Computed values

[r2SCAN+rVV10] freestanding (-111)-oriented monoclinic HfO₂ (P21/c) thin film with a thickness of 6 cation layers, bare, doped with 2 La for Hf and 1 O vacancy per 44 Å² cell, dopants in the second cation layer (remark: not checked against measurements; includes a move of the O vacancy to the surface): smallest separation between lanthanum and a vacant oxygen site = 4.69 angstrom, avg. bond-vector change (far from dopants) = 0.03 angstrom